Calculated properties

With DFT-PBEsol, we obtain for AuRbZn2 (R-3m) a ρ(300 K) for 8 nm × 8 nm wire of 20.2 μΩ-cm.
With r2SCAN+rVV10, we obtain for BiAsTeS2 (R3m) a D_calc of 6.15 g/cm^3, an energy relative to competing phases of 31 meV atom⁻¹ and a cohesive energy E_c of 3.08 eV atom⁻¹.
Calculations on KNb3S6 (P-3m1) with DFT-r2SCAN yield a D_calc of 3.50 g/cm^3, an energy relative to competing phases of 39 meV atom⁻¹, a cohesive energy E_c of 5.15 eV atom⁻¹ and a D(E_F) of 0.39 per eV per atom.
Calculations on alpha-Cl2Zn with DFT-r2SCAN yield an electronic dielectric permittivity ε_el (r2SCAN meta-GGA) of 2.99.